Calculated properties

* tetragonal SrTiO₃ (space group I4/mcm, tetragonal), point defect Cr_Ti, charge 0, spin 1, about C1 symmetry, nucleus: Ti with 6 O at 1.87 to 2.06 Å, 3.86 Å from the atom with the most spin, mean of 2 alike: PBEsol on HSE06 geometries (remark: hardly checked against measurements for such a metal; some of the distortion may be the host's own) A_iso(⁴⁷Ti) 1.16 MHz, dipolar hyperfine constant T for ⁴⁷Ti (A∥ = a_iso + 2T) 0.06 MHz
* SiBr₂ adsorbed on the ScSi (010) face terminated by scandium and silicon (c axis shortest, b axis longest): detailed balance with unit sticking on optB88-vdW//rev-vdW-DF2 (remark: the same calculation in rev-vdW-DF2 missed its lab check on binding energies) log10 of the thermal desorption rate constant k_des in s⁻¹ at 200 °C -19.5, log10 of the thermal desorption rate constant k_des in s⁻¹ at 300 °C -13.3, log10 of the thermal desorption rate constant k_des in s⁻¹ at 400 °C -8.9
* Mo (space group Im3̄m, cubic), substitutional-interstitial Cu-O pair (Cu on the Mo site), 108-site supercell: PBEsol on rescaled r²SCAN geometries (remark: not checked against measurements; the interaction reaches far, so further shells and periodic images may matter) binding energy of the lowest-energy configuration found (positive = attractive) 1.009 eV
* wurtzite GaN (space group P63mc), Li on Ga's site next to Mg on Ga's site, net spin 2 μB at charge -1 and 1 μB at charge -2: HISS (remark: the pair isn't bound at some charges; this method missed its lab check) (-/2-) charge transition level above the VBM 1.41 eV, (-/2-) charge transition level below the CBM 2.65 eV
* interstitial H near the interface of amorphous La2O3 on amorphous HfO2, 2.6 Å into the amorphous HfO2 from interface 1, bonded to 1 O at charge +1, bonded to 1 Hf + 2 La at charge -1, Fermi level at the VBM of amorphous La2O3, against H2 molecules: r²SCAN (remark: one site in one model; not converged with the cell's size; not checked against measurements) defect formation energy in charge state +1 -1.78 eV
* Ni3Si (space group Pm-3m), Rh on Ni's site: RPBE on r²SCAN geometries (remark: not checked against measurements) solution energy of Rh relative to bulk Rh and bulk Ni 0.15 eV
* W₂C (space group P3̄1m, trigonal), point defect Na_W: PBEsol on r²SCAN geometries (remark: not checked against measurements) solution energy of Na relative to bulk Na and bulk W 2.07 eV
* InGaZnO₄ (space group P2/m, monoclinic), (Li_Zn + Li_Zn) complex, Ga and Zn ordered in rows, charge -1, spin 1/2, about Cs symmetry, nucleus: Zn with 4 O at 1.96 to 2.03 Å, 4.11 Å from the atom with the most spin, mean of 2 alike: HSE06 ⁶⁷Zn electric quadrupole coupling e²qQ/h -7.64 MHz, η 0.63, net spin within the atom's Voronoi cell 0.001 electrons, N_d↑ − N_d↓ in the atom's PAW sphere 0.001 electrons